Task: estimate the DFT-r2SCAN result for F1 Na1 O4 Sr4 (space group I4/m, No. 87).
Answer: calculated band gap Eg 4.1 eV

Q: What does r2SCAN+rVV10 give for EuMg3(BF4)8 (space group C2/m)?
A: The cell volume per atom is 11 Å³ per atom.

Task: estimate the DFT-r2SCAN result for Si7 Zr1 (space group Cmcm, No. 63).
Answer: modulus of rigidity (G) 55 GPa and Young's modulus of elasticity 139 GPa

Q: What does DFT-r2SCAN give for Li2PdGa (space group F-43m)?
A: The cell volume per atom is 14 Å³ per atom.

Q: What does DFT-r2SCAN give for O6 Rh3 Tl1(001) surface (space group Cmcm, No. 63)?
A: The work function Φ is 4.7 eV.

Q: What does DFT-r2SCAN give for Cs2 In1 Rh1 Se2 Te2 (space group R3̄m, No. 166) (elements: metals)?
A: The minimum swap energy ΔE_swap over pairs of unlike atoms is 2.43 eV.

Q: What does DFT-HSE06 give for Al1 Cu1 S4 Zn2 (space group Pc, No. 7)?
A: The magnetization M is 0.0 μB/atom.

Q: What does DFT-r2SCAN give for Pd11Ag24I (space group Cm)?
A: The modulus of rigidity (G) is 34 GPa and the Young's modulus of elasticity is 92 GPa.